Computed values

orthorhombic Mg$_3$Ni$_2$Al$_9$ (130) (Immm), no spin | r2SCAN+rVV10 | surface energy per unit area: 1.09 J/m²
hexagonal TmZr$_5$ (10-10) (P-62m) | RPBE | E$_{ads}$(H) from RPBE: -0.75 eV | ΔE_OH* (RPBE): -1.742 eV | RPBE adsorption energy of H relative to that of OH: 0.99 eV
La11Au12SiBi16 (P1) | HSEsol | average volume per atom: 26.8 Å3/atom
orthorhombic YAlC (150) (Cmcm) | r2SCAN+D4 | WF: 3.48 eV
Mg3TeSe2 (Cc) | HSE06 | calculated minimum vertical gap between the valence and conduction bands: 3.26 eV | calculated E$_g$^SOC: 3.09 eV
rhombohedral NaTmTe$_2$ (R-3m) | r2SCAN+rVV10 | heat of formation: -1.54 eV/atom
Sc2NiSi2 (C2/m) | r2SCAN+rVV10 | magnetic moment per atom: 0.13 μB/atom
trigonal SrCo$_2$F$_6$ (P-31m) | r2SCAN+rVV10 | average volume per atom: 14.1 Å3/atom